Calculated properties

| crystal | space group | case | method | calculated bandgap energy [eV] |
|---|---|---|---|---|
| Zn5S2SeTe2 | I-4m2 | - | hybrid DFT (HSE06) | 1.93 |
| Sn$_{2}$Ga$_{3}$CoLa$_{3}$(10-10) slab | No. 189 | 6.4 Å thick layer | GAM | 0.00 |